Calculated properties

HSE predicts that sulfur incorporated on the fluorine sublattice in perovskite KMgF₃ (#221) (remark: further charges may be stable) has a transition level above valence band (+3/+2) of 1.54 eV, a transition level below conduction band (+3/+2) of 8.06 eV, a transition level above valence band (+2/+1) of 1.91 eV, a transition level below conduction band (+2/+1) of 7.70 eV, a transition level above valence band (+1/0) of 2.91 eV and a transition level below conduction band (+1/0) of 6.70 eV.
DD-RSH-CAM predicts that a vacant fluorine site in scheelite-type SrZnF₄ has a transition level above valence band (+1/0) of 9.34 eV, a transition level below conduction band (+1/0) of 2.51 eV, a transition level above valence band (0/-1) of 9.46 eV and a transition level below conduction band (0/-1) of 2.39 eV.
PBE0 predicts that the complex formed by a hydrogen interstitial and yttrium incorporated on the lanthanum sublattice in hexagonal La₂O₃ has a transition level above valence band (+1/-1) of 3.80 eV.
r2SCAN+rVV10 with HSE06 band edges gives chlorine incorporated on the oxygen sublattice in SrSeO₃ (#14) (site 4e at 0.35 -0.06 0.77) a transition level above valence band (+1/0) of 2.47 eV, a transition level below conduction band (+1/0) of 3.41 eV, a transition level above valence band (0/-1) of 3.09 eV and a transition level below conduction band (0/-1) of 2.80 eV.
HSE gives a vacant fluorine site in CsSbF₄ (#55) (site 4g at 0.11 0.72 0) a transition level above valence band (+1/0) of 3.91 eV, a transition level below conduction band (+1/0) of 1.93 eV, a transition level above valence band (0/-1) of 4.08 eV and a transition level below conduction band (0/-1) of 1.77 eV.
r²SCAN gives the complex formed by carbon incorporated on the oxygen sublattice and carbon incorporated on the oxygen sublattice in monoclinic HfO₂ (remark: C_O–C_O(+4) has rearranged away from the named sites; a level of C_O–C_O may be missing) a transition level above valence band (+4/+2) of 0.99 eV.
r2SCAN with HSE06 band edges gives nitrogen incorporated on the oxygen sublattice in Na₄GeO₄ (#2) (site 2i at 0.35 0.85 0.93) a transition level above valence band (+1/0) of 1.19 eV, a transition level below conduction band (+1/0) of 3.47 eV, a transition level above valence band (0/-1) of 3.17 eV and a transition level below conduction band (0/-1) of 1.48 eV.
DD-RSH-CAM predicts that a vacant selenium site in WMoSe₄ (#187) (site 2g at 0 0 0.37) has a transition level above valence band (0/-1) of 0.82 eV and a transition level below conduction band (0/-1) of 0.58 eV.
DD-RSH-CAM gives fluorine incorporated on the sulfur sublattice in orpiment (As₂S₃) (site 4e at 0.06 0.71 0.12) a transition level above valence band (+1/0) of 1.51 eV, a transition level below conduction band (+1/0) of 1.52 eV, a transition level above valence band (0/-1) of 2.28 eV and a transition level below conduction band (0/-1) of 0.75 eV.
r2SCAN+rVV10 with HSE06 band edges predicts that a hydrogen interstitial in luzonite-type InGa₃As₄ has a transition level above valence band (+1/-1) of 0.78 eV and a transition level below conduction band (+1/-1) of 0.22 eV.
HSE predicts that a vacant niobium site in Ag₃NbSe₂S₂ (#35) (remark: further charges may be stable) has a transition level above valence band (+1/0) of 0.60 eV, a transition level below conduction band (+1/0) of 1.68 eV, a transition level above valence band (0/-1) of 1.00 eV and a transition level below conduction band (0/-1) of 1.28 eV.
DD-RSH-CAM gives Si on B's site in H-LaBO3 (P21/m) a transition level above valence band (+1/-1) of 5.17 eV and a transition level below conduction band (+1/-1) of 2.95 eV.
HSE gives the complex formed by a vacant aluminum site and magnesium incorporated on the aluminum sublattice in θ-Al₂O₃ (remark: Mg_Al–v_Al(+2) can rearrange into a lower defect; the host may rearrange around Mg_Al–v_Al(+2); the host may rearrange around Mg_Al–v_Al(+1); Mg_Al–v_Al can rearrange into a lower defect) a transition level above valence band (+2/+1) of 0.25 eV and a transition level below conduction band (+2/+1) of 6.32 eV.
HSE predicts that a hydrogen interstitial in HfZrO₄ (#65) (remark: further charges may be stable) has a transition level above valence band (+1/-1) of 4.11 eV and a transition level below conduction band (+1/-1) of 1.19 eV.
DD-RSH-CAM predicts that S vacancy in MgZnS2 (P-4m2) (remark: further charges may be stable) has a transition level above valence band (+2/0) of 2.58 eV, a transition level below conduction band (+2/0) of 2.13 eV, a transition level above valence band (0/-1) of 4.26 eV, a transition level below conduction band (0/-1) of 0.46 eV, a transition level above valence band (-1/-2) of 4.71 eV and a transition level below conduction band (-1/-2) of 0.00 eV.
DD-RSH-CAM gives zirconium incorporated on the lanthanum sublattice in La₂NBr₂F (#72) (remark: further charges may be stable) a transition level above valence band (+1/0) of 3.68 eV and a transition level below conduction band (+1/0) of 0.88 eV.
r2SCAN with HSE06 band edges predicts that nitrogen incorporated on the oxygen sublattice in Lu₂Ti₄O₁₁ (#15) (site 4e at 0 0.68 0.25) (remark: further charges may be stable) has a transition level above valence band (+3/+2) of 1.46 eV, a transition level below conduction band (+3/+2) of 3.34 eV, a transition level above valence band (+2/-1) of 1.74 eV and a transition level below conduction band (+2/-1) of 3.07 eV.
HSE gives Cl on S's site in NaErS2 (R-3m) (remark: further charges may be stable; 4f levels left out) a transition level above valence band (+1/0) of 3.20 eV and a transition level below conduction band (+1/0) of 0.05 eV.
HSE gives interstitial oxygen in valentinite (Sb₂O₃) (remark: further charges may be stable) a transition level above valence band (0/-2) of 1.63 eV and a transition level below conduction band (0/-2) of 1.56 eV.
HSE predicts that silicon incorporated on the phosphorus sublattice in AlGeP (#156) (site 1c at 2/3 1/3 0.41) has a transition level above valence band (0/-1) of 0.04 eV and a transition level below conduction band (0/-1) of 1.25 eV.
r²SCAN predicts that the complex formed by a vacant silicon site and boron incorporated on the carbon sublattice in 4H-SiC (#186) (remark: B_C–v_Si(-1) can rearrange into a lower defect; B_C–v_Si(-2) can rearrange into a lower defect; B_C–v_Si can rearrange into a lower defect) has a transition level above valence band (-1/-2) of 1.98 eV.
r2SCAN with HSE06 band edges predicts that a vacant beryllium site in MgBeS₂ (#122) (remark: further charges may be stable) has a transition level above valence band (+2/0) of 0.85 eV, a transition level below conduction band (+2/0) of 3.33 eV, a transition level above valence band (-1/-2) of 2.22 eV and a transition level below conduction band (-1/-2) of 1.96 eV.
HSE predicts that a vacant silver site in Ag₂Al₂TeS₃ (#5) (remark: further charges may be stable) has a transition level above valence band (0/-1) of 0.33 eV and a transition level below conduction band (0/-1) of 2.27 eV.
DD-RSH-CAM predicts that platinum on the barium site in Ba₄PtTi₂O₁₀ (#64) (site 8f at 0 0.23 0.1) has a transition level above valence band (+1/0) of 1.66 eV, a transition level below conduction band (+1/0) of 3.50 eV, a transition level above valence band (0/-2) of 3.14 eV and a transition level below conduction band (0/-2) of 2.01 eV.